DFT results

Crystal; System; Method; Remark; Segregation energy from the ninth atomic layer to the second atomic layer (negative if favourable) [eV]
H-covered Si(001)-2×1, strained by −1.5% in its plane; neutral S atom on Si's site, in-plane supercell area 2.29 nm²; r²SCAN+rVV10; "this method missed its lab check; the dopant has lost some of that site's bonds"; -0.17